Computed values

Within MS0, HgBeGe2P4 (I-4) is found to have an enthalpy of formation of -0.15 eV per atom.
Within r2SCAN, Cu3NiMg2 (R-3m) is found to have an enthalpy of formation of -0.14 eV per atom.
In2PtAg (P4/mmm) was studied in r2SCAN, where its enthalpy of formation equals -0.22 eV per atom.
Within PBEsol, AlCuZnHf (F-43m) is found to have an enthalpy of formation of -0.22 eV per atom.